According to r2SCAN shifted to the HSE06 gap, KO7SbZn4 (P63mc) has a refractive index at 589 nm (across c) of 1.96 and a refractive index at 589 nm (along c) of 1.97.
According to r2SCAN, Y3RhIr2ZnIn2 (Amm2) has an elastic constant (C11) of 139 GPa, an elastic constant (C12) of 94.4 GPa, an elastic constant (C13) of 99.5 GPa, an elastic constant (C22) of 164 GPa, an elastic constant (C23) of 93.1 GPa and an elastic constant (C33) of 156 GPa.